DFT results

| Compound | Space group | Theory | Energy offset between the first and second valence bands [eV] |
|---|---|---|---|
| orthorhombic lead lutetium sulfide (PbLu2S4) | Pnma | r²SCAN | 0.00 |
| palmierite-type barium phosphate | - | r²SCAN | 0.00 |
| Cs3NaSi4 | Cmcm | r²SCAN | 0.00 |
| rhombohedral DyH2I | R-3m | r²SCAN+rVV10 | 0.94 |
| rhombohedral Sr3TeO6 (strontium orthotellurate) | R-3 | r²SCAN | 0.14 |
| hexagonal lanthanum copper tin sulfide (La3CuSnS7) | P6_3 | r²SCAN | 0.00 |
| cubic francium potassium lanthanum iodide (Fr2KLaI6) | Fm-3m | r²SCAN+rVV10 | 0.00 |
| cubic Ca3PN | Pm-3m | r²SCAN | 0.00 |
| monoclinic rubidium calcium uranium oxide (Rb2Ca2UO6) | C2/m | r²SCAN | 0.03 |
| monoclinic BaCaSiS4 | P2_1/m | r²SCAN+rVV10 | 0.14 |
| monoclinic ordered Sr0.2Ca0.8O | C2/m | r²SCAN | 0.00 |
| trigonal AgTaTeO6 | P-31c | r²SCAN | 0.03 |
| triclinic PdH2I4 | P-1 | r²SCAN+rVV10 | 0.21 |
| orthorhombic KSi2N3 | Cmc2_1 | r²SCAN | 0.39 |
| monoclinic ordered In0.5Al0.5S | C2/c | r²SCAN+rVV10 | 0.83 |
| K2SeCl4 | I4/mmm | r²SCAN+rVV10 | 1.03 |
| trigonal K3Ag(SO4)2 | P-3m1 | r²SCAN | 0.00 |
| rhombohedral KGa(CO3)2 | R-3 | r²SCAN | 0.01 |
| Na3AsO3S | R3c | r²SCAN | 0.00 |
| trigonal Rb3PaGe2O8 | P-3m1 | r²SCAN | 0.00 |
| monoclinic sodium praseodymium actinium telluride (Na3PrAc2Te6) | C2/m | r²SCAN+rVV10 | 0.01 |
| pyrite-type RuS2 | Pa-3 | r²SCAN | 0.00 |
| ScGeTaO6 | P42nm | r²SCAN | 0.28 |
| rhombohedral calcium cadmium palladium oxide (Ca3Cd3PdO8) | R-3m | r²SCAN | 0.00 |
| trigonal rubidium sodium hafnium fluoride (RbNaHfF6) | P-31c | r²SCAN | 0.00 |
| monoclinic Mo3S7Cl4 | P2_1/c | r²SCAN+rVV10 | 0.00 |
| orthorhombic acetic acid (C2H4O2) | - | r²SCAN+rVV10 | 0.00 |
| monoclinic strontium gallium antimonide (Sr3Ga2Sb4) | C2/c | r²SCAN+rVV10 | 0.52 |
| orthorhombic yttrium gold selenide (YAuSe2) | Ima2 | r²SCAN | 0.13 |
| monoclinic cesium barium zinc bromide (CsBaZnBr5) | C2/c | r²SCAN+rVV10 | 0.00 |
| trigonal Ba2CdZnO2Te2 | P3m1 | r²SCAN+rVV10 | 0.00 |
| monoclinic Rb3Ta2AsS11 | Cc | r²SCAN+rVV10 | 0.00 |